According to HSE06, Ti in an interstitial position (Ti_i) in α-SnO [P4/nmm] (remark: a lower state may be missing; a further charge may be stable; this method missed its lab check) has a lowest stable charge of 0.00 e.

According to r2SCAN+rVV10 with HSE06 band edges, Cu in an interstitial position (Cu_i) in GaSb (remark: a lower state may be missing; the guest may have taken a host atom's site) has a lowest stable charge of -1 e.

According to HSE06, interstitial B in β-MoSi2 [P6222] (remark: a lower state may be missing; a charge may not be stable; a further charge may be stable; this method missed its lab check) has a lowest stable charge of -1 e.

At the DD-RSH-CAM level, an Ir-on-Zr substitution (IrZr) in orthorhombic ZrO2 [Pca21] shows a lowest stable charge of -3 e.

According to r2SCAN with HSE06 band edges, a Hf-on-Ta substitution (HfTa) in ferroelectric LiTaO3 (remark: this method missed its lab check) has a lowest stable charge of -1 e.

According to DD-RSH-CAM, a Mo-on-B substitution (MoB) in monoclinic Al7BN8 [Cm] (ordered phase of the alloy) (remark: the carriers may be the host's own; a charge may not be stable) has a lowest stable charge of -3 e.

At the HSE06 level, a Si-on-S substitution (SiS) in rhombohedral MoS2 (site 3a, first coordination shell 3 × Mo, average site–Mo distance 2.40 Å) (remark: a lower state may be missing; a further charge may be stable; a charge may not be stable) shows a lowest stable charge of -2 e.

At the DD-RSH-CAM level, a Br-on-O substitution (BrO) in hexagonal La2O3 [P-3m1] (Wyckoff 1a site, coordinated by 6 La and 6 O, mean neighbour distance 2.94 Å) (remark: a further charge may be stable; this method missed its lab check) shows a lowest stable charge of 0.00 e.

At the r2SCAN with HSE06 band edges level, a Nb-on-Hf substitution (NbHf) in polar orthorhombic HfO2 [Pca21] (remark: the carriers may be the host's own; a charge may not be stable; this method missed its lab check) shows a lowest stable charge of -5 e.

At the HSE06 level, a Rh-on-Si substitution (RhSi) in beta-Si3N4 [P63/m] (remark: the carriers may be the host's own; a charge may not be stable; a further charge may be stable) shows a lowest stable charge of -5 e.

At the r2SCAN with HSE06 band edges level, Se at a substitutional site (SeGe) in Ge (remark: a further charge may be stable; this method missed its lab check) shows a lowest stable charge of 0.00 e.

At the r2SCAN with HSE06 band edges level, a P-on-Cu substitution (PCu) in cuprite (Cu2O) (remark: a charge may not be stable) shows a lowest stable charge of -2 e.

According to r2SCAN with HSE06 band edges, a Co-on-Al substitution (CoAl) in AlN (remark: a charge may not be stable; this method missed its lab check) has a lowest stable charge of -2 e.

According to DD-RSH-CAM, a Cr-on-Zr substitution (CrZr) in triclinic HfZrO4 [P-1] (ordered phase of the alloy) (remark: this method missed its lab check) has a lowest stable charge of -2 e.

According to r2SCAN with HSE06 band edges, Ta in an interstitial position (Ta_i) in zinc-blende GeSi (remark: a lower state may be missing) has a lowest stable charge of -1 e.

At the DD-RSH-CAM level, a vanadium-on-Si substitution in orthorhombic Si2ON2 [Cmc21] (remark: the carriers may be the host's own; a charge may not be stable; this method missed its lab check) shows a lowest stable charge of -2 e.